DFT results

[r2SCAN meta-GGA] Ti2MnFeRuCu in P4mm, no. 99: density ρ = 7.58 g/cm³, energy above the convex hull of competing phases = 44 meV/atom, atomisation energy per atom = 4.93 eV per atom, total density of states (TDOS) at E_F = 0.43 per eV per atom
[r2SCAN meta-GGA] Nb4B in Pmc21, no. 26: formation energy from the elements = -0.33 eV per atom
[GGA-PBEsol] Nb3Fe8Zn in P3m1, no. 156: net spin moment = 0.04 Bohr magnetons per atom
[r2SCAN meta-GGA] BeS(11-20) surface in P63mc, no. 186: VBM depth below vacuum = 6.84 eV